DFT results

[TASK] gallium vacancy near the interface of Al2O3 with the As-terminated (001) surface of In0.5Ga0.5As, 5.4 Å into In0.5Ga0.5As from interface 2, lower As-terminated (001) In0.5Ga0.5As against Al2O3, site bonded to 4 As (remark: one site in one model; a metastable level in HSE06; the defect moves or rebonds away from this site; includes a wider rearrangement of the stack; not converged with the cell's size; the same calculation in HSE06 missed its lab check): +1/0 CTL relative to the In0.5Ga0.5As VBM = 0.35 eV
[DFT-HSE06] As on Ga's site near the interface of pseudomorphic In0.5Ga0.5As on InP(001), 8.1 Å into the In0.5Ga0.5As from interface 1, at a site bonded to 4 As (remark: one site in one model; this method missed its lab check): +2/+1 CTL relative to the In0.5Ga0.5As VBM = 0.17 eV, EC − Et (+2/+1, In0.5Ga0.5As) = 0.34 eV, +2/+1 CTL relative to the InP VBM = 0.64 eV, EC − Et (+2/+1, InP) = 0.68 eV, +1/0 CTL relative to the In0.5Ga0.5As VBM = 0.46 eV, EC − Et (+1/0, In0.5Ga0.5As) = 0.06 eV